Computed values

| formula | space group | system | functional | remark | result |
|---|---|---|---|---|---|
| AlNTi2 | #194 | Ge diffusion by exchange with a vacancy, substitutional on the Al site, paired with V_Al | PBEsol on r2SCAN geometries | not checked against measurements | impurity–vacancy binding energy (positive if attractive) 0.19 eV |
| monoclinic ZrO2 | P21/c | Cl on O's site next to Ta on Zr's site, charge +1, spin 1/2, on the O site with 3 Zr at a mean 2.09 Å, about C1 symmetry, nucleus: Zr with 7 O at 2.04 to 2.32 Å, 4.0 Å from the atom with the most spin | r2SCAN on HSE06 geometries | - | N↑ − N↓ in the atom's Voronoi cell 0.025 electrons |
| amorphous In-Ga oxide (In:Ga = 3:1) | - | In atom (bonded to 6 O; 3.71 Å from the defect) at an O vacancy holding one H (charge +1; as H on metal; the missing O was bonded to 4 In; nearest metals In at 2.2 Å, In at 2.3 Å, In at 2.3 Å, In at 2.4 Å and In at 3.6 Å) | LAK on r2SCAN geometries | such values missed their lab check, which had only other elements; a learned potential made the glass | ¹¹⁵In quadrupolar coupling constant C_Q 301 MHz |
| nitrogen vacancy (V_N) in the vicinity of the Si3N4/Si(001) interface | - | 2.1 Å into the a-Si3N4 from interface 1 | HSE06 | one site in one model; one charge is only metastable; this method missed its lab check | thermodynamic charge-state transition energy (0/-1) from the top of the silicon valence band 1.36 eV |